Computed values

Q: What does rev-vdW-DF2 give for Ir(CH2CHCH2)2(CH2CCH2) adsorbed on Ir(111)?
A: The nearest-neighbour distance from adsorbate Ir to surface Ir is 2.59 Å, the closest C(ads)–Ir(surf) contact is 2.12 Å, the longest Ir–C bond in the adsorbed species is 2.19 Å and the longest carbon-carbon bond length in the adsorbate is 1.50 Å.